Computed values

formula; space group; case; functional; remark; result
CuAl₂; I4/mcm; aluminum-on-copper antisite (Al_Cu); r²SCAN + dilute-defect thermodynamics with r²SCAN vibrations; not checked against measurements; "log10 of the equilibrium defect concentration per lattice site at 400 °C in the stoichiometric crystal -4.8; log10 of the equilibrium defect concentration per lattice site at 400 °C with 0.2 at.% excess Al -2.7; log10 of the equilibrium defect concentration per lattice site at 400 °C with 0.2 at.% excess Cu -6.8"
gaseous AlMe2(NiPr2)⁺; -; doublet, cation of: (diisopropylamido)dimethylaluminium; ωB97X-D3(BJ); -; "Hirshfeld charge of the aluminum atom 0.60 e; Hirshfeld charge on each CH3 ligand -0.11 e; Hirshfeld charge on the diisopropylamido ligand 0.62 e; integrated spin density on the Al atom (Hirshfeld partitioning) 0.03; Hirshfeld spin population on each methyl ligand 0.02; Hirshfeld spin population on the diisopropylamido ligand 0.94"